First-principles data

Crystal; Theory; Energy relative to the P4mm structure [meV/atom]
orthorhombic perovskite MgGeO3; r2SCAN+D3(BJ); -235.8